Simulation summary

Crystal & Symmetry & Case & Method & Remark & Self-trapping energy [eV] \\
\hline
Ca₃SbBO₃ & P6₃/mmc & electron self-trapping & r²SCAN & no self-trapped carrier was found & 0.00 \\